{"formula": "trigonal Ba₂H₃I", "sg": "P3̄m1", "xc": "diffusion Monte Carlo on cohesion (with LDA's fixed nodes, against r2SCAN+rVV10)", "correction by diffusion Monte Carlo to the cohesive energy [eV per atom]": -0.07}
{"formula": "CaLu2O4", "sg": "Pnma", "case": "(001) surface", "xc": "r²SCAN", "surface energy [J/m²]": 1.09}
{"formula": "(011) triclinic P₄O₇Se surface", "sg": "P1̄", "xc": "r2SCAN+rVV10", "surface energy [J/m²]": 0.20}
{"formula": "cubic Li₂B₁₂H₁₂", "sg": "Fm3̄", "xc": "HSE", "computed band gap [eV]": 6.61}
{"formula": "monoclinic Na₂Sb₂(C₂O₄)F₆", "sg": "C2/c", "xc": "r²SCAN", "shear modulus [GPa]": 16, "Young's modulus [GPa]": 39}
{"formula": "trigonal RaCd₂P₂", "sg": "P3̄m1", "xc": "r2SCAN+rVV10", "formation energy [eV per atom]": -0.68}
{"formula": "tetragonal strontium nickel molybdate", "xc": "r2SCAN+U", "bulk modulus [GPa]": 152}
{"formula": "SnMo6Se8", "sg": "R-3", "xc": "r²SCAN", "magnetic moment [μB per atom]": 0.00}